formula & symmetry & system & functional & remark & result \\
\hline
hydroxylated wurtzite ZnO(0001), with 5.6 bridging OH per nm², after adsorbing 7.4 HF per nm² & - & 1.08 nm² cell & r2SCAN+rVV10 & a rebuilt layer, which a real surface needn't reach; from a provisional projection; the polar slab has an unscreened field & pre-modification mean ICOHP of the back bonds to O that survive, at surface Zn that becomes bonded to 2 added F -1.72 eV; mean ICOHP per intact Zn–O back bond in the modified surface, surface Zn carrying 2 added F -1.82 eV \\
(110)-oriented silicon terminated with one hydrogen per topmost surface atom & - & SiH4 adsorbed, cell footprint 1.25 nm², gas pressure set to 10 Pa & transition-state theory on optB88-vdW//r2SCAN+rVV10 & not checked against measurements & common logarithm of the fraction of sites occupied by the intact molecule at equilibrium at 250 °C, disregarding reactions -7.9 \\
underdense amorphous InGaZnO4 of density 5.24 g/cm³ & - & Ga atom (bonded to 4 O; 3.65 Å from the defect) at interstitial H (charge -1; as H on metal; nearest metals Zn at 1.7 Å, Zn at 1.8 Å, Zn at 3.5 Å, Ga at 3.6 Å and In at 3.7 Å) & r²SCAN & such values missed their lab check; a learned potential made the glass; usually not the lowest form at this charge; includes a lasting rearrangement of the glass & ⁷¹Ga quadrupolar coupling constant C_Q 10.1 MHz; EFG asymmetry parameter η 0.22 \\
a free-standing (011) film of 5 cation layers cut from polar orthorhombic (Pmn21) HfO2 & - & indexed on a 3.4 × 5.1 × 3.8 Å cell, with 1 × (F⁻ added on the positive face and O replaced by F on the negative face) per 43 Å² cell & r2SCAN+rVV10 & not checked against measurements; it may have no barrier to the lower form; only metastable & vacuum level of the positively polarized surface relative to the negatively polarized surface 0.41 eV \\
a-SiO2 slab with 4.1 surface OH per nm² & - & reaction O-H* + HfCl4 → O-HfCl3* + HCl at a full inhibitor layer of tris(dimethylamino)(methyl)silane (bound by SiMe(NMe2)3 + H* → SiC5H15N2* + C2H7N; 1.4 per nm²), less one molecule per cell,, 1.45 nm² surface unit cell & ωB97M-V//r2SCAN+rVV10 & not checked against measurements; one patch of a glass that a learned potential made; the slab has a lower form & ΔE‡ relative to the separated reactants -0.85 eV; activation barrier relative to the adsorbed state 0.74 eV; ΔETS = ETS(with inhibitor) − ETS(without inhibitor), best site on each surface -0.13 eV; reaction energy before product desorption, relative to the separated reactants -1.28 eV; ΔE, separated reactants → separated products -0.78 eV \\
clean ruthenium (0001) surface & - & reaction HfCp(NMe2)3 → Hf(C5H5)(NMe2)2* + NMe2* (HfCp(NMe2)3 = (cyclopentadienyl)tris(dimethylamido)hafnium) at a full inhibitor layer of butanal (bound by butanal → C4H7O* + ½ H2; 3.8 per nm²), less one molecule per cell,, cell footprint 1.57 nm², gas pressure set to 10 Pa & transition-state theory on r2SCAN+rVV10 & not checked against measurements; from a constrained structure, not a true saddle; the inhibitors move aside, over an unknown barrier; the product can fall back, so it assumes a further step that takes 1 s; the top may be a constrained point on the way into the layer; with estimated vibrations & log10(r_net / s⁻¹) per site at 150 °C, competing reactions neglected -9.1; log10(r_net / s⁻¹) per site at 250 °C, competing reactions neglected -9.7; log10(r_net / s⁻¹) per site at 350 °C, competing reactions neglected -11.4 \\
elementary step BN* → B* + N* on the Ni-terminated (100) surface of δ-phase Ni2Si in the b < a < c axis setting & - & - & RPBE//rev-vdW-DF2 & the saddle has no imaginary mode on a rigid slab; the surface itself rearranges & transition-state energy relative to the adsorbed reactant 1.75 eV \\
a-InGaZnO (In:Ga:Zn = 1:3:2) & - & Ga atom (bonded to 4 O; 3.42 Å from the defect) at an O vacancy (charge +2; the missing O was bonded to 3 Ga; nearest metals Ga at 1.7 Å, Ga at 1.9 Å, Zn at 3.1 Å, Zn at 3.3 Å and Ga at 3.4 Å) & r²SCAN & such values missed their lab check; a learned potential made the glass; includes a lasting rearrangement of the glass & ⁷¹Ga quadrupolar coupling constant C_Q -10.6 MHz; EFG asymmetry parameter η 0.86 \\
C40 niobium disilicide & P6_222 & - & TASK & not checked against measurements & specific Sharvin conductance, (0001) plane 0.344 ×10¹⁵ S/m²; specific Sharvin conductance, (10-10) plane 0.352 ×10¹⁵ S/m²; specific Sharvin conductance, (11-20) plane 0.366 ×10¹⁵ S/m²; specific Sharvin conductance, (10-11) plane 0.378 ×10¹⁵ S/m²; orientation-averaged ballistic conductance per unit area 0.371 ×10¹⁵ S/m² \\
extra Ca atom in amorphous hydrogenated SiC (SiC:H) containing 42% H & - & charge state +2, EF at midgap, averaged over the lowest-energy site of each cell & r2SCAN+rVV10 on r2SCAN geometries & not checked against measurements; the glass is a bond-switching model & solution energy relative to bulk Ca 0.82 eV; insertion energy relative to an isolated Ca atom -1.42 eV \\
gas-phase dissociation Si(OMe)3(O2CH) → Si(OMe)2(O2CH) + OCH3 & - & - & r2SCAN-D4//ωB97X-D3(BJ) & not checked against measurements & bond dissociation energy D_0 4.69 eV \\
a single Mo adatom on Fe(110) & - & - & RPBE & the same calculation in r2SCAN+rVV10 missed its lab check on metal adatoms; functionals disagree on its spin & adatom binding energy relative to the free atom (negative = bound) -4.561 eV \\
SiH3F* dissociation to SiH2F* and H* on Mo/Si-terminated t-MoSi2(110) & - & - & optB88-vdW//rev-vdW-DF2 & the same calculation in rev-vdW-DF2 missed its lab check; it probably has a faster way to split & transition-state energy relative to the adsorbed reactant 0.03 eV; ETS relative to the gas-phase reactant -1.18 eV \\
reaction Rh(CH2CHCH2)(CO)2(g) + 3/2 HCOOH(g) → Rh(s) + 3/2 CO2(g) + 3/2 C2H2(g) + 2 CO(g) + 5/2 H2(g) & - & - & rev-vdW-DF2 & this method missed its lab check, putting depositions too far uphill & electronic energy of reaction 4.61 eV; thermodynamic driving force as ΔG of reaction at 200 °C, each gas at 1 bar 0.84 eV; thermodynamic driving force as ΔG of reaction at 300 °C, each gas at 1 bar 0.19 eV; thermodynamic driving force as ΔG of reaction at 400 °C, each gas at 1 bar -0.46 eV \\
Al(CH3)2Cl* → Al(CH3)Cl* + CH3* on Mo(111) & - & - & optB88-vdW//rev-vdW-DF2 & this method puts whole depositions too far uphill & reaction energy for separately adsorbed reactants and products 0.09 eV \\
aqueous cleavage of the Si-O bond of SiH(OH)2-OSiH3 (a cluster model of hydrogen silsesquioxane) by acid hydrolysis with H3O⁺ & - & 3 added explicit waters, c(etchant) = 1 mol/L, along the associative path & ωB97M-V/SMD//B3LYP-D4 & this method missed its lab check; the change with temperature is unreliable; probably too high, as the hydronium must stay beside the bond & ΔG‡(80 °C, largest rise from reactants or any earlier minimum) 95.2 kJ/mol; per-bond log10 TST rate (rate in s⁻¹) for 1 M etchant at T = 80 °C -1.2; ΔG‡(160 °C, largest rise from reactants or any earlier minimum) 111.4 kJ/mol; per-bond log10 TST rate (rate in s⁻¹) for 1 M etchant at T = 160 °C -0.5 \\